hexagonal Ir3Ca5O12 [P-62m], P_O (5-fold site), 1 of 24 replaced | r2SCAN meta-GGA | unit-cell edge length c 3.225 Å | average distance from the dopant site to its nearest neighbor 2.096 Å | relative variation of the volume per atom 3.983 %